| compound | symmetry | case | theory | result |
|---|---|---|---|---|
| FeB-type YNi | #62 | (0 1 0) facet, 8.1 Å film | DFT-PBEsol | electronic density of states near the Fermi level (within about 0.2 eV) 0.746 states/eV per atom |
| ε-CoSi | - | - | PET-OMat-S (machine-learned potential) | mean atomic volume 10.9 Å^3/atom |
| Ag | #166 | - | DFT-PBEsol | electronic density of states near the Fermi level (within about 0.4 eV) 0.270 states/eV per atom |
| Mg5ZnO6 | P-6m2 | neutral O vacancy (site 2 of 4), 36-atom cell, from the pure elements | DFT-PBE | formation energy 6.28 eV |
| TaWMo2P4 | Amm2 | - | DFT-r2SCAN | electronic density of states near the Fermi level (within about 0.4 eV) 0.428 states/eV per atom |
| SrS | - | (001) film, about 12 Å thick, with Pb for the outermost Sr | DFT-PBE | valence band maximum below the vacuum level 4.70 eV |
| BN | F-43m | Al substituting for B, 1 in 27 | r²SCAN+rVV10 | substitutional energy 2.44 eV |
| CdPt3 | Pm-3m | (111) surface, 4.6 Å film | DFT-PBEsol | electronic density of states near the Fermi level (within about 0.2 eV) 1.155 states/eV per atom |
| wurtzite SiC | - | (11-20) facet, 9.2 Å film, hydrogen-capped | DFT-PBEsol | surface energy referenced to the bulk and molecular H<sub>2</sub> 0.015 J/m2 |
| IrPt<sub>2</sub>PdSi<sub>4</sub> | #6 | neutral Pd vacancy, under +2% of biaxial strain in the (001) plane (on the ordered crystal's own axes), 32-atom cell | DFT-PBE | mean outward NN displacement Δr around the defect -0.084 angstrom; largest host-atom relaxation distance 0.187 angstrom |
| SnF<sub>2</sub> | #92 | (0 0 1) facet, 6.4 Å film | RPBE | valence band maximum below the vacuum level 5.48 eV |
| Ti4CoIr3Sb4 | P-43m | - | DFT-r2SCAN | direction-averaged hole mass m<sub>h</sub> (harmonic mean) 0.584 mₑ; E<sub>mix</sub> (ref. TiCoSb and TiIrSb, both F-43m) 12.89 meV/atom |